{"formula": "FrBe2BO3F2", "sg": "R32", "case": "(0001)-plane biaxial strain: +2%, cell clamped out of plane", "xc": "BEEF-vdW", "strain energy per atom [meV/atom]": 7.247, "mean in-plane normal stress in the tension-positive convention [GPa]": 4.111}
{"formula": "lanthanum monogermanide", "sg": "Pnma", "xc": "r2SCAN+SOC", "density of states within about 0.2 eV of the Fermi energy [states/eV per atom]": 0.768}
{"formula": "TaNi5", "sg": "P-62m", "case": "-4.5% uniaxial strain along [0001]", "xc": "r2SCAN meta-GGA", "strain energy per atom [meV/atom]": 23.36, "uniaxial stress σ (positive in tension) [GPa]": -14.51}
{"formula": "ZrAgGa", "sg": "I4mm", "xc": "MACE-MPA-0 (machine-learned potential)", "mean atomic volume [Å³/atom]": 18.4}